| formula | symmetry | system | theory | remark | result |
|---|---|---|---|---|---|
| LiCu2VSe4 | P-42m | - | HSE06 hybrid DFT | without LO-TO splitting | top zone-centre optical mode 409 1/cm |
| Mo3GeSi2 | P4/mmm | - | HSE06 hybrid DFT | doubtful: it includes the strain energy of another functional's geometry | formation energy from the elements 0.1 eV per atom |
| Ag2Ir5 | I4/mmm | - | PET-MAD-S 1.6 (machine-learned potential) | without LO-TO splitting | top zone-centre optical mode 195 1/cm |
| Ge1 Ta1 Ti1 | I4/mmm | - | rev-vdW-DF2 | - | atomic volume 17 A^3/atom |
| Cd1 O6 Pb1 Y2 | R3 | - | SevenNet-l3i5 (machine-learned potential) | - | atomic volume 15 A^3/atom |
| Se3 V2 | R$\bar{3}$c | - | r2SCAN meta-GGA | not the ground state; doubtful; without LO-TO splitting | top zone-centre optical mode 306 1/cm |
| ScAgTe2 | R3m | - | B1WC | - | theoretical bandgap energy 1.1 eV |
| C2 Ge2 Si3 | R3m | - | GGA-PBEsol | - | Debye characteristic temperature from elastic data 420.2 K |
| Al1 Cu1 Mg1 | Imma | at 10 GPa | PET-OMAD-S (machine-learned potential) | - | atomic volume 14 A^3/atom |
| sulvanite-type Cu3VTe4 | P-43m | - | PBEsol+DMFT | - | largest local d moment surviving at long times in the paramagnet 0.079 μ_B; max. instantaneous d moment 1.889 μ_B |
| ordered Sn$_{0.625}$Si$_{0.375}$ | Amm2 | - | r2SCAN meta-GGA | without LO-TO splitting | top zone-centre optical mode 389 1/cm |
| Cd1 Pb3 Se3 Te1 | R3m | - | DD-RSH-CAM | - | theoretical lowest direct bandgap 2.127 eV |
| ordered W$_{0.5}$Mo$_{0.5}$Te$_{1.25}$Se$_{0.75}$ | Pm | - | HSE06 hybrid DFT | - | theoretical lowest direct bandgap 1.178 eV |
| Ca3Al4Zn2 | P-62m | - | MACE-MPA-0 (machine-learned potential) | - | lowest q = 0 optical phonon frequency ν$_{opt}$ (minus sign if imaginary) 102.2 1/cm |
| Ge1 Hf1 O8 Sn2 | C2/m | - | TPSS | doubtful: it includes the strain energy of another functional's geometry | formation energy from the elements -2.2 eV per atom |
| Ag3 Si2 Sr1 | P6/mmm | - | HISS | - | theoretical bandgap energy 0.0 eV |